Cs4Ga2H8ClF (space group I4/mmm) by PBEsol => alloy formation enthalpy from the P4/mmm parent compounds Cs₂GaH₄F and Cs₂GaH₄Cl -6.519 meV atom⁻¹